First-principles data

rev-vdW-DF2 gives the reaction Ir(MeCp)(chd)* → Ir(chd)* + (MeCp)* on Ir(111) precovered with 5.6 NH per nm² (1.61 nm² cell, chd: 1,3-cyclohexadiene) (remark: the layer has a lower arrangement that the search missed; the search may have missed a lower arrangement of the layer; DFT didn't follow the whole path) a transition-state Ir–C bond length for the bond being broken of 2.22 Å, a modulus of the imaginary harmonic frequency of the transition structure on a rigid slab of 56 cm⁻¹, a net charge on the adsorbate at the saddle point (Bader partitioning) of -0.09 e and a ZPE difference between transition state and initial state of -0.09 eV.